Relaxed structures from a DFT study of As on Ge's site next to Si on Ge's site in GeO2 (P42/mnm)

They can include metastable forms and reference structures, such as a clean host or a free molecule. Learned potentials proposed many of the starting structures, and made any amorphous part.

A periodic cell (AsGe46O96Si, charge +1), relaxed in HSE06:
144
Lattice="0 8.8155 8.5845 8.8155 0 -8.5845 0 8.8155 -8.5845" pbc="T T T"
O 7.47 7.473 -14.312
Ge 8.802 8.829 -14.301
O 7.961 5.26 -12.873
Ge 6.613 6.613 -12.871
O 5.271 7.976 -12.885
O 7.955 9.675 -12.886
Ge 4.411 8.822 -11.45
O 5.758 10.17 -11.465
O 7.461 11.873 -11.465
Ge 8.809 13.22 -11.45
O 7.467 7.464 -11.445
O 7.953 5.245 -10.006
Ge 6.61 6.612 -10.012
O 5.257 7.964 -10.018
O 3.544 9.668 -10.014
O 7.96 9.67 -10.02
Ge 6.613 11.018 -10.029
O 5.259 12.372 -10.016
O 7.962 14.087 -10.014
As 8.799 0.017 -8.573
Ge 4.424 4.391 -8.577
Ge 8.809 4.403 -8.574
O 5.758 5.753 -8.581
O 3.058 7.46 -8.581
O 7.461 7.467 -8.586
Ge 4.414 8.822 -8.585
Ge 8.814 8.817 -8.586
O 5.757 10.17 -8.59
O 3.037 11.849 -8.586
O 7.461 11.874 -8.59
Ge 8.808 13.216 -8.585
O 5.781 14.593 -8.585
O 7.432 3.037 -8.505
O 7.943 0.872 -7.197
Si 6.572 2.243 -7.161
O 5.299 3.516 -7.152
O 3.575 5.24 -7.152
O 7.969 5.27 -7.153
Ge 2.237 6.579 -7.159
Ge 6.612 6.615 -7.155
O 0.823 7.992 -7.198
O 5.258 7.965 -7.153
O 3.545 9.669 -7.156
O 7.96 9.671 -7.154
Ge 6.612 11.018 -7.153
O 5.26 12.371 -7.158
O 7.962 14.086 -7.156
Ge 2.207 11.022 -7.14
Ge 6.609 15.424 -7.14
O 5.795 1.371 -5.814
O 7.444 3.02 -5.814
O 3.061 3.056 -5.728
Ge 4.424 4.392 -5.722
Ge 8.808 4.398 -5.733
O 1.345 5.771 -5.735
O 5.759 5.754 -5.728
O 3.044 7.47 -5.735
O 7.463 7.469 -5.722
Ge 4.41 8.821 -5.722
Ge 8.814 8.817 -5.726
O 1.342 10.161 -5.727
O 5.757 10.169 -5.717
O 3.057 11.869 -5.716
O 7.462 11.874 -5.717
Ge 4.408 13.223 -5.722
Ge 8.81 13.221 -5.722
O 5.762 14.573 -5.716
O 3.567 0.864 -4.302
Ge 6.612 2.204 -4.33
O 5.268 3.548 -4.298
O 0.853 3.554 -4.29
O 7.951 5.249 -4.302
O 3.558 5.258 -4.297
Ge 2.204 6.611 -4.292
Ge 6.61 6.612 -4.3
O 0.85 7.966 -4.3
O 5.261 7.962 -4.29
O 3.555 9.67 -4.288
O 7.96 9.671 -4.283
Ge 2.203 11.017 -4.286
Ge 6.611 11.02 -4.277
O 0.84 12.36 -4.301
O 5.263 12.368 -4.286
O 3.554 14.077 -4.291
O 3.052 3.057 -2.866
Ge 0 4.405 -2.855
Ge 4.406 4.409 -2.863
O 1.351 5.755 -2.859
O 5.758 5.763 -2.866
O 3.06 7.464 -2.859
O 7.473 7.471 -2.859
Ge 0.001 8.815 -2.86
Ge 4.411 8.816 -2.855
O 1.352 10.164 -2.86
O 3.055 11.876 -2.859
Ge 4.406 13.225 -2.866
O 1.341 14.587 -2.853
O 5.755 14.576 -2.859
O 3.043 16.29 -2.853
O 5.773 10.16 -2.833
O 7.471 11.857 -2.833
Ge 2.204 2.204 -1.442
O 0.839 3.534 -1.418
O 3.557 5.258 -1.427
Ge 2.202 6.613 -1.426
Ge 6.611 6.611 -1.442
O 0.853 7.963 -1.431
O 5.281 7.976 -1.418
O 3.57 9.678 -1.422
O 7.969 9.661 -1.378
Ge 2.204 11.021 -1.428
Ge 6.587 11.044 -1.389
O 0.851 12.373 -1.433
O 5.262 12.369 -1.426
O 3.563 14.068 -1.426
Ge 2.231 15.399 -1.425
O 0.83 16.801 -1.378
O 1.309 1.318 0.004
Ge 4.408 4.407 -0.001
O 1.351 5.755 0
O 3.061 7.465 0
O 7.498 7.506 0.004
Ge 4.412 8.822 0.01
O 1.349 10.17 -0.002
O 3.062 11.873 0.004
O 1.355 14.572 0.003
O 5.778 10.198 0.079
O 0.862 3.55 1.428
O 3.558 5.257 1.427
Ge 2.202 6.613 1.432
O 0.851 7.964 1.431
O 5.266 7.953 1.428
O 3.545 9.662 1.432
Ge 2.201 11.019 1.43
O 0.85 12.373 1.432
O 1.35 5.755 2.863
O 3.06 7.465 2.863
Ge 4.417 8.823 2.851
O 1.347 10.168 2.863
Ge 2.204 6.612 4.289
O 0.853 7.963 4.296
Ge 2.204 11.021 4.285
Ge 0.001 8.814 5.712
O 1.345 10.157 5.726

A periodic cell (AsGe46O96Si, charge -1), relaxed in HSE06:
144
Lattice="0 8.8155 8.5845 8.8155 0 -8.5845 0 8.8155 -8.5845" pbc="T T T"
O 7.488 7.489 -14.287
O 7.967 5.269 -12.878
Ge 6.63 6.63 -12.88
O 5.269 7.967 -12.878
O 7.987 9.643 -12.907
Ge 6.621 11.009 -12.876
Ge 8.807 4.411 -11.447
O 7.466 7.466 -11.436
Ge 4.41 8.808 -11.447
O 5.772 10.153 -11.449
O 7.478 11.858 -11.449
O 7.954 5.256 -10.007
Ge 6.607 6.607 -10.013
O 5.256 7.954 -10.007
O 3.57 9.675 -10.022
O 7.961 9.669 -10.018
Ge 6.608 11.023 -10.017
O 5.266 12.364 -10.029
O 7.956 14.06 -10.022
O 7.492 3.019 -8.571
Ge 4.407 4.408 -8.575
O 5.757 5.757 -8.582
O 3.019 7.492 -8.571
O 7.464 7.464 -8.587
Ge 4.397 8.817 -8.581
O 5.756 10.167 -8.584
O 1.437 10.253 -8.581
O 3.098 11.914 -8.578
O 7.463 11.874 -8.584
Ge 8.814 13.233 -8.581
O 5.717 14.533 -8.578
O 7.377 16.194 -8.581
As -0.001 8.816 -8.541
O 5.265 3.55 -7.154
O 3.549 5.265 -7.154
O 7.959 5.261 -7.157
Ge 6.61 6.61 -7.155
O 5.261 7.959 -7.157
O 7.961 9.67 -7.166
Ge 6.607 11.023 -7.154
Ge 6.636 2.179 -7.121
Ge 2.178 6.637 -7.121
O 3.563 9.671 -7.14
Ge 2.214 11.03 -7.135
O 5.264 12.366 -7.136
O 7.959 14.067 -7.14
Ge 6.6 15.416 -7.135
O 7.951 0.864 -6.903
O 0.864 7.951 -6.903
O 5.717 1.376 -5.701
O 3.055 3.056 -5.721
O 7.439 3.098 -5.701
Ge 4.407 4.408 -5.722
Ge 8.81 4.412 -5.718
O 1.375 5.717 -5.701
O 5.759 5.76 -5.721
O 3.098 7.44 -5.701
O 7.463 7.464 -5.731
Si -0.001 8.815 -5.675
Ge 4.411 8.81 -5.718
O 1.326 10.142 -5.703
O 5.759 10.163 -5.725
O 3.052 11.868 -5.712
O 7.467 11.871 -5.725
Ge 4.407 13.223 -5.718
O 5.762 14.578 -5.712
O 5.261 3.554 -4.289
O 3.553 5.262 -4.289
O 7.966 5.267 -4.288
Ge 2.193 6.622 -4.292
Ge 6.614 6.615 -4.291
O 0.827 7.988 -4.323
O 5.267 7.967 -4.288
O 3.546 9.663 -4.294
O 7.96 9.67 -4.324
Ge 2.185 11.001 -4.295
Ge 6.61 11.02 -4.297
O 0.847 12.362 -4.294
O 5.258 12.372 -4.295
O 3.557 14.074 -4.295
O 3.066 3.066 -2.868
Ge 4.407 4.408 -2.868
O 5.749 5.749 -2.868
O 1.337 5.773 -2.864
O 7.449 7.449 -2.867
O 3.042 7.478 -2.864
Ge -0.001 8.815 -2.869
Ge 4.404 8.823 -2.863
O 1.349 10.165 -2.851
O 5.721 10.19 -2.88
O 3.054 11.87 -2.864
O 7.44 11.91 -2.88
Ge 0.007 13.22 -2.863
Ge 4.407 13.223 -2.858
O 1.374 14.537 -2.88
O 5.76 14.576 -2.864
O 3.094 16.256 -2.88
O 7.919 9.711 -1.577
O 0.895 16.735 -1.577
Ge 2.232 2.233 -1.432
O 0.859 3.571 -1.438
O 3.548 5.267 -1.445
Ge 2.207 6.608 -1.432
Ge 6.582 6.583 -1.432
O 0.853 7.961 -1.434
O 5.244 7.956 -1.438
O 3.558 9.676 -1.423
Ge 2.207 11.023 -1.429
Ge 6.621 11.01 -1.445
O 0.86 12.374 -1.423
O 5.263 12.367 -1.422
O 3.551 14.079 -1.422
Ge 2.194 15.437 -1.444
Ge 0.001 4.398 0.003
Ge 4.407 4.408 0.001
O 1.351 5.757 0
O 3.058 7.464 0
Ge -0.001 8.815 -0.009
Ge 4.417 8.814 0.003
O 5.796 10.139 0.013
O 1.351 10.167 -0.002
O 3.058 11.874 0.003
O 1.323 14.612 0.013
O 0.855 3.564 1.445
O 3.55 5.265 1.448
Ge 2.207 6.608 1.43
O 0.854 7.961 1.418
O 5.251 7.959 1.445
O 3.554 9.672 1.427
Ge 2.204 11.02 1.43
O 0.856 12.369 1.427
Ge -0.001 8.815 2.844
O 1.347 5.76 2.86
O 3.055 7.468 2.86
Ge 4.403 8.821 2.866
O 1.351 10.167 2.853
Ge 0.005 13.219 2.866
Ge 2.204 6.611 4.288
O 0.854 7.961 4.261
O 3.547 9.664 4.296
Ge 2.2 11.016 4.294
O 0.848 12.363 4.296
Ge -0.001 8.815 5.694
O 1.365 10.181 5.718

A periodic cell (AsGe46O96Si, charge +1), relaxed in DD-r2SCAN (24.9% exact exchange):
144
Lattice="0 8.7384 8.5328 8.7384 0 -8.5328 0 8.7384 -8.5328" pbc="T T T"
O 7.407 7.411 -14.225
Ge 8.725 8.751 -14.212
O 7.889 5.216 -12.794
Ge 6.555 6.555 -12.792
O 5.227 7.903 -12.806
O 7.884 9.593 -12.807
O 7.404 7.401 -11.375
Ge 4.371 8.744 -11.38
O 5.704 10.078 -11.394
O 7.398 11.772 -11.394
Ge 8.732 13.105 -11.38
Ge 6.552 6.554 -9.951
O 5.214 7.892 -9.956
O 3.51 9.587 -9.953
O 7.888 9.588 -9.958
Ge 6.554 10.922 -9.967
O 5.215 12.261 -9.955
O 7.89 13.967 -9.953
O 7.881 5.202 -9.945
As 8.722 0.016 -8.521
O 7.372 3.013 -8.456
Ge 4.385 4.354 -8.525
Ge 8.732 4.365 -8.522
O 5.705 5.7 -8.528
O 3.033 7.399 -8.529
O 7.399 7.404 -8.533
Ge 4.375 8.744 -8.533
Ge 8.737 8.739 -8.533
O 5.703 10.078 -8.537
O 3.014 11.75 -8.533
O 7.399 11.773 -8.537
Ge 8.732 13.101 -8.533
O 5.727 14.462 -8.533
O 7.872 0.866 -7.153
O 0.819 7.919 -7.154
Si 6.518 2.22 -7.117
O 5.254 3.484 -7.109
O 3.54 5.198 -7.108
O 7.896 5.225 -7.109
Ge 2.214 6.524 -7.114
Ge 6.554 6.557 -7.111
O 5.215 7.892 -7.109
O 3.511 9.587 -7.112
O 7.887 9.589 -7.11
Ge 2.188 10.926 -7.096
Ge 6.554 10.922 -7.109
O 5.216 12.26 -7.113
O 7.889 13.966 -7.112
Ge 6.55 15.288 -7.096
O 5.742 1.354 -5.774
O 7.384 2.997 -5.774
O 3.037 3.032 -5.693
Ge 4.384 4.354 -5.688
Ge 8.73 4.359 -5.697
O 1.33 5.719 -5.699
O 5.706 5.701 -5.693
O 3.019 7.408 -5.699
O 7.4 7.406 -5.686
Ge 4.371 8.743 -5.686
Ge 8.737 8.74 -5.691
O 1.328 10.069 -5.692
O 5.704 10.078 -5.682
O 3.033 11.768 -5.68
O 7.399 11.773 -5.682
Ge 4.369 13.107 -5.686
Ge 8.733 13.106 -5.686
O 5.708 14.443 -5.68
O 3.533 0.859 -4.275
Ge 6.554 2.184 -4.301
O 0.848 3.521 -4.263
O 5.224 3.514 -4.272
O 3.523 5.215 -4.271
O 7.879 5.206 -4.275
Ge 2.185 6.553 -4.265
Ge 6.552 6.554 -4.273
O 0.845 7.893 -4.272
O 5.217 7.89 -4.263
O 3.522 9.588 -4.261
O 7.888 9.588 -4.257
Ge 2.183 10.921 -4.259
Ge 6.553 10.924 -4.252
O 0.835 12.25 -4.273
O 5.219 12.257 -4.259
O 3.52 13.957 -4.263
O 3.028 3.033 -2.848
Ge 0 4.366 -2.837
Ge 4.368 4.371 -2.845
O 1.337 5.702 -2.841
O 5.705 5.71 -2.848
O 3.036 7.401 -2.841
O 7.41 7.408 -2.84
Ge 0.001 8.737 -2.841
Ge 4.372 8.739 -2.837
O 1.337 10.072 -2.842
O 5.721 10.068 -2.816
O 3.031 11.774 -2.841
O 7.408 11.756 -2.816
Ge 4.368 13.109 -2.846
O 5.702 14.446 -2.841
O 1.326 14.458 -2.835
O 3.019 16.15 -2.835
Ge 2.186 2.186 -1.433
O 0.835 3.501 -1.408
O 3.523 5.215 -1.417
Ge 2.183 6.555 -1.416
Ge 6.552 6.553 -1.433
O 0.848 7.89 -1.421
O 5.238 7.904 -1.408
O 3.536 9.595 -1.412
O 7.898 9.578 -1.369
Ge 2.185 10.925 -1.418
Ge 6.531 10.946 -1.381
O 0.846 12.263 -1.424
O 5.218 12.259 -1.417
O 3.528 13.948 -1.416
Ge 2.209 15.267 -1.415
O 0.825 16.651 -1.368
O 1.295 1.303 0.005
Ge 4.37 4.369 0
O 1.336 5.701 0.001
O 3.037 7.402 0.001
O 7.435 7.443 0.005
Ge 4.373 8.745 0.011
O 1.334 10.078 -0.001
O 3.038 11.772 0.005
O 1.34 14.443 0.004
O 5.725 10.104 0.077
O 0.857 3.516 1.421
O 3.524 5.214 1.42
Ge 2.183 6.555 1.424
O 0.847 7.891 1.423
O 5.223 7.881 1.421
O 3.513 9.581 1.424
Ge 2.181 10.922 1.422
O 0.846 12.262 1.424
O 1.336 5.702 2.847
O 3.037 7.402 2.847
Ge 4.379 8.746 2.835
O 1.332 10.076 2.846
Ge 2.185 6.553 4.264
O 0.848 7.89 4.27
Ge 2.184 10.924 4.26
Ge 0.001 8.737 5.677
O 1.33 10.066 5.693

A periodic cell (AsGe46O96Si, charge -1), relaxed in DD-r2SCAN (24.9% exact exchange):
144
Lattice="0 8.7384 8.5328 8.7384 0 -8.5328 0 8.7384 -8.5328" pbc="T T T"
O 7.424 7.425 -14.197
O 7.895 5.226 -12.798
Ge 6.571 6.572 -12.799
O 5.225 7.896 -12.798
O 7.914 9.563 -12.823
Ge 6.563 10.913 -12.796
Ge 8.73 4.373 -11.376
O 7.403 7.404 -11.364
Ge 4.372 8.731 -11.376
O 5.718 10.062 -11.377
O 7.414 11.758 -11.377
Ge 6.549 6.55 -9.95
O 3.537 9.593 -9.96
O 7.889 9.588 -9.954
Ge 6.55 10.926 -9.953
O 5.222 12.254 -9.966
O 7.883 13.94 -9.96
O 7.882 5.214 -9.944
O 5.212 7.883 -9.944
O 7.428 2.996 -8.517
Ge 4.368 4.37 -8.521
O 5.703 5.704 -8.528
O 2.994 7.429 -8.517
O 7.401 7.402 -8.532
As -0.001 8.739 -8.489
Ge 4.358 8.741 -8.527
O 5.703 10.076 -8.53
O 1.426 10.165 -8.527
O 3.073 11.812 -8.524
O 7.401 11.773 -8.53
Ge 4.368 13.108 -8.529
Ge 8.736 13.118 -8.527
O 5.664 14.404 -8.524
O 7.312 16.051 -8.527
Ge 6.576 2.162 -7.076
O 5.221 3.517 -7.109
O 3.516 5.222 -7.109
O 7.886 5.218 -7.112
Ge 2.161 6.577 -7.076
Ge 6.552 6.553 -7.109
O 5.217 7.888 -7.112
O 3.53 9.59 -7.094
O 7.888 9.588 -7.12
Ge 2.195 10.934 -7.09
Ge 6.549 10.927 -7.108
O 5.221 12.256 -7.091
O 7.886 13.947 -7.094
Ge 6.542 15.281 -7.09
O 7.876 0.862 -6.854
O 0.861 7.877 -6.854
O 5.663 1.362 -5.664
O 3.031 3.032 -5.684
O 7.376 3.075 -5.664
Ge 4.368 4.369 -5.684
Ge 8.732 4.374 -5.681
O 1.361 5.664 -5.664
O 5.706 5.707 -5.684
O 3.074 7.377 -5.664
O 7.4 7.401 -5.695
Ge 4.372 8.734 -5.681
O 1.313 10.053 -5.665
O 5.706 10.072 -5.688
O 3.029 11.768 -5.675
O 7.404 11.771 -5.688
Ge 4.368 13.108 -5.682
O 5.708 14.448 -5.675
Si -0.001 8.739 -5.637
O 5.218 3.52 -4.26
O 3.519 5.219 -4.26
O 7.894 5.224 -4.26
Ge 2.174 6.564 -4.263
Ge 6.556 6.557 -4.263
O 0.824 7.915 -4.29
O 5.223 7.895 -4.26
O 3.512 9.582 -4.265
O 7.888 9.589 -4.297
Ge 2.166 10.906 -4.266
Ge 6.552 10.924 -4.268
O 0.842 12.251 -4.265
O 5.214 12.262 -4.267
O 3.523 13.954 -4.267
O 5.666 10.1 -2.86
O 7.376 11.81 -2.86
O 1.361 14.406 -2.86
O 3.071 16.116 -2.86
O 3.041 3.042 -2.848
Ge 4.368 4.37 -2.848
O 1.323 5.719 -2.844
O 5.696 5.697 -2.848
O 3.019 7.415 -2.844
O 7.386 7.387 -2.848
Ge -0.001 8.739 -2.848
Ge 4.365 8.746 -2.843
O 1.334 10.074 -2.831
O 3.03 11.77 -2.844
Ge 0.007 13.105 -2.843
Ge 4.368 13.108 -2.84
O 5.707 14.446 -2.844
O 7.845 9.631 -1.575
O 0.892 16.585 -1.574
Ge 2.212 2.213 -1.422
O 0.854 3.538 -1.427
O 3.515 5.223 -1.433
Ge 6.525 6.526 -1.422
Ge 2.187 6.551 -1.421
O 0.848 7.89 -1.422
O 5.2 7.884 -1.427
O 3.525 9.595 -1.411
Ge 2.188 10.927 -1.418
Ge 6.561 10.916 -1.434
O 0.855 12.264 -1.411
O 5.219 12.257 -1.411
O 3.518 13.959 -1.411
Ge 2.176 15.3 -1.434
Ge 0.001 4.359 0.006
O 1.336 5.704 0.003
O 3.034 7.402 0.003
Ge -0.001 8.739 -0.006
Ge 4.379 8.737 0.006
O 5.742 10.048 0.015
O 1.336 10.076 0.001
O 3.034 11.773 0.005
O 1.309 14.482 0.015
O 0.851 3.531 1.439
O 3.516 5.222 1.442
Ge 2.187 6.551 1.424
O 0.849 7.889 1.413
O 5.207 7.887 1.439
O 3.52 9.59 1.421
Ge 2.185 10.924 1.424
O 0.851 12.259 1.421
O 1.332 5.707 2.845
O 3.031 7.406 2.845
Ge -0.001 8.739 2.829
O 1.337 10.076 2.838
Ge 4.364 8.744 2.851
Ge 0.005 13.104 2.851
O 0.849 7.889 4.236
Ge 2.185 6.553 4.265
O 3.514 9.582 4.273
Ge 2.181 10.92 4.27
O 0.843 12.253 4.273
Ge -0.001 8.739 5.661
O 1.351 10.09 5.684

A periodic cell (AsGe46O96Si, charge +1), relaxed in r2SCAN:
144
Lattice="0 8.8232 8.6103 8.8232 0 -8.6103 0 8.8232 -8.6103" pbc="T T T"
O 7.478 7.481 -14.353
Ge 8.81 8.837 -14.341
O 7.967 5.265 -12.91
Ge 6.619 6.618 -12.908
O 5.277 7.981 -12.923
O 7.961 9.685 -12.923
O 7.475 7.471 -11.478
Ge 4.414 8.83 -11.484
O 5.761 10.177 -11.498
O 7.469 11.885 -11.498
Ge 8.817 13.232 -11.484
Ge 6.618 11.028 -10.058
O 7.958 5.251 -10.035
Ge 6.615 6.617 -10.041
O 5.263 7.97 -10.047
O 3.546 9.678 -10.044
O 7.966 9.68 -10.049
O 5.265 12.381 -10.046
O 7.968 14.1 -10.044
As 8.807 0.016 -8.598
Ge 4.428 4.395 -8.602
Ge 8.816 4.407 -8.599
O 5.762 5.757 -8.605
O 3.062 7.468 -8.606
O 7.469 7.474 -8.611
Ge 4.418 8.83 -8.61
Ge 8.822 8.824 -8.61
O 5.76 10.177 -8.614
O 3.042 11.862 -8.61
O 7.469 11.886 -8.614
Ge 8.816 13.228 -8.61
O 5.784 14.604 -8.61
O 7.44 3.04 -8.529
O 7.946 0.877 -7.213
Si 6.579 2.244 -7.181
O 5.305 3.518 -7.173
O 3.576 5.246 -7.173
O 7.975 5.276 -7.173
Ge 2.237 6.586 -7.179
Ge 6.618 6.621 -7.176
O 0.827 7.996 -7.214
O 5.264 7.971 -7.174
O 3.547 9.679 -7.177
O 7.965 9.681 -7.175
Ge 2.21 11.033 -7.16
Ge 6.618 11.028 -7.174
O 5.266 12.381 -7.178
O 7.967 14.099 -7.177
Ge 6.614 15.436 -7.16
O 5.799 1.371 -5.83
O 7.452 3.024 -5.83
O 1.344 5.775 -5.75
O 3.048 7.478 -5.75
O 3.065 3.06 -5.745
Ge 4.427 4.396 -5.739
Ge 8.815 4.402 -5.749
O 5.763 5.758 -5.745
O 7.47 7.476 -5.738
Ge 4.414 8.829 -5.738
Ge 8.822 8.824 -5.743
O 1.342 10.169 -5.743
O 5.761 10.177 -5.733
O 3.062 11.881 -5.732
O 7.469 11.885 -5.733
Ge 4.412 13.234 -5.738
Ge 8.817 13.232 -5.738
O 5.765 14.585 -5.732
O 3.569 0.867 -4.314
Ge 6.617 2.206 -4.341
O 5.273 3.549 -4.311
O 0.855 3.556 -4.302
O 3.559 5.264 -4.31
O 7.957 5.254 -4.314
Ge 2.206 6.617 -4.304
Ge 6.616 6.617 -4.312
O 0.852 7.971 -4.311
O 5.267 7.968 -4.302
O 3.557 9.679 -4.3
O 7.966 9.68 -4.297
Ge 2.205 11.027 -4.298
Ge 6.616 11.03 -4.29
O 0.841 12.369 -4.312
O 5.268 12.378 -4.297
O 3.555 14.091 -4.302
O 3.056 3.061 -2.874
Ge -0.001 4.409 -2.863
Ge 4.41 4.413 -2.871
O 1.351 5.759 -2.866
O 5.762 5.767 -2.874
O 3.064 7.472 -2.867
O 7.481 7.478 -2.867
Ge 0.001 8.822 -2.866
Ge 4.414 8.823 -2.863
O 1.352 10.171 -2.867
O 3.059 11.887 -2.866
Ge 4.41 13.236 -2.873
O 1.341 14.599 -2.861
O 5.759 14.588 -2.866
O 3.047 16.305 -2.861
O 5.777 10.168 -2.841
O 7.479 11.869 -2.841
Ge 2.207 2.207 -1.446
O 0.841 3.536 -1.421
O 3.559 5.264 -1.43
Ge 2.204 6.619 -1.429
Ge 6.616 6.616 -1.446
O 0.855 7.968 -1.434
O 5.287 7.982 -1.421
O 3.572 9.688 -1.425
O 7.974 9.672 -1.386
Ge 2.206 11.031 -1.431
Ge 6.593 11.053 -1.393
O 0.853 12.383 -1.437
O 5.267 12.379 -1.429
O 3.565 14.082 -1.429
Ge 2.232 15.414 -1.428
O 0.834 16.812 -1.385
O 1.313 1.321 0.005
Ge 4.412 4.411 0
O 1.35 5.758 0.001
O 3.065 7.473 0.001
O 7.502 7.51 0.005
Ge 4.416 8.83 0.011
O 1.349 10.177 -0.001
O 3.066 11.885 0.005
O 1.355 14.584 0.004
O 5.783 10.206 0.081
O 0.865 3.552 1.434
O 3.56 5.263 1.433
Ge 2.204 6.619 1.437
O 0.853 7.969 1.436
O 5.271 7.958 1.434
O 3.547 9.671 1.437
Ge 2.202 11.028 1.435
O 0.852 12.382 1.437
O 1.35 5.758 2.872
O 3.064 7.473 2.872
Ge 4.421 8.831 2.861
O 1.347 10.176 2.872
Ge 2.206 6.617 4.303
O 0.855 7.968 4.308
Ge 2.205 11.031 4.298
Ge 0.001 8.822 5.728
O 1.345 10.165 5.744

A periodic cell (AsGe46O96Si, charge -1), relaxed in r2SCAN:
144
Lattice="0 8.8232 8.6103 8.8232 0 -8.6103 0 8.8232 -8.6103" pbc="T T T"
O 7.497 7.498 -14.328
O 7.972 5.275 -12.914
Ge 6.635 6.636 -12.916
O 5.274 7.973 -12.914
O 7.993 9.653 -12.946
Ge 6.627 11.019 -12.913
Ge 8.815 4.415 -11.479
O 7.473 7.474 -11.468
Ge 4.414 8.816 -11.479
O 5.776 10.16 -11.481
O 7.486 11.87 -11.481
O 5.272 12.374 -10.057
O 7.959 5.262 -10.035
Ge 6.613 6.614 -10.041
O 5.261 7.96 -10.035
O 3.571 9.685 -10.05
O 7.966 9.68 -10.046
Ge 6.614 11.033 -10.044
O 7.962 14.075 -10.05
O 7.5 3.023 -8.594
Ge 4.411 4.412 -8.598
O 5.76 5.761 -8.605
O 3.021 7.501 -8.594
O 7.471 7.472 -8.61
As -0.001 8.824 -8.568
Ge 4.401 8.825 -8.604
O 5.759 10.175 -8.608
O 1.432 10.257 -8.605
O 3.099 11.923 -8.601
O 7.471 11.887 -8.608
Ge 4.411 13.235 -8.607
Ge 8.821 13.245 -8.604
O 5.723 14.547 -8.601
O 7.389 16.214 -8.605
O 5.271 3.552 -7.173
O 3.551 5.272 -7.173
O 7.964 5.268 -7.177
Ge 6.616 6.617 -7.174
O 5.267 7.965 -7.177
O 3.564 9.681 -7.159
O 7.966 9.68 -7.185
Ge 2.215 11.039 -7.154
Ge 6.613 11.033 -7.173
O 5.27 12.376 -7.155
O 7.965 14.082 -7.159
Ge 6.607 15.431 -7.154
Ge 6.641 2.182 -7.141
Ge 2.181 6.642 -7.141
O 7.957 0.865 -6.925
O 0.864 7.959 -6.925
O 5.72 1.376 -5.716
O 3.059 3.06 -5.736
O 7.447 3.103 -5.716
Ge 4.411 4.412 -5.737
Ge 8.817 4.416 -5.733
O 1.375 5.721 -5.716
O 5.763 5.764 -5.736
O 3.102 7.448 -5.716
O 7.471 7.472 -5.746
Si -0.001 8.824 -5.69
Ge 4.415 8.818 -5.733
O 1.325 10.149 -5.718
O 5.763 10.171 -5.739
O 3.056 11.88 -5.727
O 7.475 11.884 -5.739
Ge 4.411 13.235 -5.733
O 5.766 14.59 -5.727
O 5.267 3.556 -4.299
O 3.555 5.268 -4.299
O 7.972 5.274 -4.298
Ge 2.195 6.628 -4.302
Ge 6.62 6.621 -4.301
O 0.829 7.994 -4.336
O 5.273 7.973 -4.298
O 3.548 9.674 -4.304
O 7.966 9.68 -4.334
Ge 2.187 11.011 -4.306
Ge 6.616 11.03 -4.307
O 0.85 12.372 -4.304
O 5.264 12.382 -4.305
O 3.558 14.088 -4.305
O 3.069 3.07 -2.874
Ge 4.411 4.412 -2.874
O 1.336 5.777 -2.871
O 5.753 5.754 -2.874
O 3.046 7.487 -2.871
O 7.458 7.459 -2.873
Ge -0.001 8.824 -2.875
Ge 4.408 8.831 -2.869
O 1.348 10.173 -2.858
O 5.726 10.197 -2.885
O 3.058 11.882 -2.87
O 7.449 11.92 -2.885
Ge 0.007 13.232 -2.869
Ge 4.411 13.235 -2.865
O 1.373 14.551 -2.885
O 5.764 14.588 -2.87
O 3.096 16.273 -2.885
O 7.928 9.718 -1.573
O 0.894 16.752 -1.573
Ge 2.233 2.234 -1.435
O 0.86 3.572 -1.44
O 3.55 5.273 -1.447
Ge 2.208 6.615 -1.434
Ge 6.588 6.59 -1.435
O 0.855 7.968 -1.436
O 5.251 7.963 -1.44
O 3.561 9.687 -1.424
Ge 2.209 11.034 -1.431
Ge 6.625 11.021 -1.445
O 0.863 12.385 -1.424
O 5.269 12.377 -1.423
O 3.553 14.093 -1.423
Ge 2.197 15.449 -1.445
Ge 0.001 4.402 0.006
O 1.351 5.76 0.003
O 3.062 7.472 0.003
Ge -0.001 8.824 -0.007
Ge 4.42 8.822 0.006
O 5.8 10.146 0.016
O 1.351 10.175 0
O 3.062 11.886 0.005
O 1.322 14.625 0.016
Ge 2.209 6.614 1.437
O 0.856 7.967 1.425
O 3.555 9.682 1.434
Ge 2.206 11.031 1.437
O 0.857 12.379 1.434
O 0.857 3.565 1.451
O 3.552 5.271 1.456
O 5.258 7.966 1.451
O 1.347 5.764 2.871
O 3.059 7.476 2.871
Ge -0.001 8.824 2.855
Ge 4.407 8.829 2.877
O 1.351 10.175 2.864
Ge 0.005 13.231 2.877
Ge 2.206 6.617 4.304
O 0.856 7.967 4.277
O 3.549 9.674 4.312
Ge 2.202 11.026 4.309
O 0.85 12.373 4.312
Ge -0.001 8.824 5.713
O 1.364 10.188 5.738
